{"formula": "HfO2 (amorphous)", "case": "reaction Hf-O + H2O → Hf-OH + H-O of one molecule with one Hf-O bond, at one 2.21 Å bond picked as typical, with the attacked Hf bonded to 6 O, and the leaving O to 4 Hf at angles of 92°, 97° and 121° to the bond, in the product", "xc": "r2SCAN+rVV10", "remark": "a learned potential made the glass; other bonds change too", "leaving-group distance d(Hf–O_lg) at the attacked Hf [Å]": 3.16, "Hf–O distance (attacked atom to the molecule's O) [Å]": 2.25, "separation between the incoming molecule's O and the transferred H [Å]": 1.37, "distance d(O–H) between the leaving and transferred atoms [Å]": 1.04}
{"formula": "HfAl2O5 (amorphous)", "case": "reaction Hf-O + H2O → Hf-OH + H-O of one molecule with one Hf-O bond, at one 2.07 Å bond picked for a low transition state, with the attacked Hf bonded to 7 O, and the leaving O to 2 Al and 1 Hf at angles of 103° and 104° to the bond, with the molecule beside it, before it reacts", "xc": "r2SCAN+rVV10", "remark": "a learned potential made the glass; other bonds change too", "leaving-group distance d(Hf–O_lg) at the attacked Hf [Å]": 1.89, "Hf–O distance (attacked atom to the molecule's O) [Å]": 2.14, "separation between the incoming molecule's O and the transferred H [Å]": 1.00, "distance d(O–H) between the leaving and transferred atoms [Å]": 2.45}
{"formula": "amorphous HfSiO4", "case": "reaction Hf-O + HCl → Hf-Cl + H-O of one molecule with one Hf-O bond, at one 2.16 Å bond picked as typical, with the attacked Hf bonded to 7 O, and the leaving O to 1 Si and 2 Hf at angles of 91° and 137° to the bond, at the transition state", "xc": "r2SCAN+rVV10", "remark": "a learned potential made the glass; the attacked bond doesn't fully break", "leaving-group distance d(Hf–O_lg) at the attacked Hf [Å]": 2.36, "Hf–Cl distance (attacked atom to the molecule's Cl) [Å]": 2.86, "separation between the incoming molecule's Cl and the transferred H [Å]": 1.48, "distance d(O–H) between the leaving and transferred atoms [Å]": 1.24}